First-principles data

* amorphous indium gallium zinc oxide with an atomic ratio of In:Ga:Zn = 2:1:2, In atom (neighbours O at 2.17, 2.18, 2.18, 2.22, 2.22 and 2.43 Å; nearest metal In at 3.09 Å; 3.34 Å from the defect) at interstitial H (charge +1; as a hydroxyl; nearest metals Ga at 2.4 Å, Zn at 2.4 Å, Ga at 2.9 Å, Zn at 3.0 Å and In at 3.3 Å): LAK ΔSCF on r2SCAN geometries (remark: not checked against measurements; a learned potential made the glass; without the cell's charged background, about 0.2 eV higher per unit of positive charge) indium 3d core-level binding energy minus its mean value in the film without defects 0.48 eV
* underdense amorphous InGaZnO₄ of density 5.53 g/cm³, nearest metal to an H on metal at an O vacancy holding one H (charge -1; with two electrons trapped on metals): r2SCAN ΔSCF (remark: not checked against measurements; a learned potential made the glass; without the cell's charged background, about 0.2 eV higher per unit of positive charge; some sites may ionize in a larger cell; some sites aren't minima in HSE06; most sites are probably less stable than at charge +1) In 3d binding energy minus its mean value in the defect-free film (averaged over 4 In sites) -0.03 eV, minimum In 3d core-level binding-energy shift over 4 In sites (relative to the In mean in the defect-free film) -0.20 eV, E_b(In 3d, highest of 4 In sites) − E_b(In 3d, defect-free film mean) 0.10 eV
* amorphous indium gallium zinc oxide with an atomic ratio of In:Ga:Zn = 2:1:3, In atom (with a share of the trapped electrons; neighbours O at 2.07, 2.21, 2.27 and 2.46 Å; nearest metal Zn at 2.55 Å; 1.76 Å from the defect) at an O vacancy (charge 0; the missing O was bonded to 1 In and 2 Zn; nearest metals Zn at 1.2 Å, In at 1.8 Å, Zn at 2.5 Å, Zn at 3.3 Å and Zn at 3.3 Å): r2SCAN ΔSCF (remark: not checked against measurements; a learned potential made the glass) indium 3d core-level binding energy minus its mean value in the film without defects -0.22 eV